Calculated properties

When La2O2(CN2) in P-3m1, trigonal is calculated with r²SCAN (remark: without LO-TO splitting), the highest zone-center phonon is 2095 cm-1.
We ran r²SCAN on half-Heusler NbRhSn (remark: without LO-TO splitting) and found that its highest zone-center phonon is 221 cm-1.
When SrGa2Br8 in C2/m is calculated with r2SCAN+rVV10 (remark: has imaginary modes; without LO-TO splitting), the highest zone-center phonon is 294 cm-1.
We ran r²SCAN on B1 YAs (remark: without LO-TO splitting) and found that its highest zone-center phonon is 176 cm-1.
When HfTiO4 in I41md, tetragonal is calculated with r²SCAN (remark: without LO-TO splitting), the highest zone-center phonon is 813 cm-1.
We ran r²SCAN on NaSr3PdO6 in R-3c, rhombohedral (remark: without LO-TO splitting) and found that its highest zone-center phonon is 569 cm-1.
When Ba3In2WO9 in P-3m1, trigonal is calculated with r²SCAN (remark: has imaginary modes; without LO-TO splitting), the highest zone-center phonon is 824 cm-1.
We ran r²SCAN on BaSrGe in Pnma, orthorhombic (remark: without LO-TO splitting) and found that its highest zone-center phonon is 141 cm-1.
When BaNd2CoO5 in Immm, orthorhombic is calculated with r2SCAN+U (remark: has imaginary modes; without LO-TO splitting), the highest zone-center phonon is 710 cm-1.
When Ga4GeSb2Te in I-42m, tetragonal is calculated with r2SCAN+rVV10 (remark: without LO-TO splitting), the highest zone-center phonon is 275 cm-1.
We ran r2SCAN+rVV10 on VP2S6 in P1, triclinic (remark: without LO-TO splitting) and found that its highest zone-center phonon is 587 cm-1.
We ran r²SCAN on Ba3Cu2Al2F16 in P21, monoclinic (remark: without LO-TO splitting) and found that its highest zone-center phonon is 705 cm-1.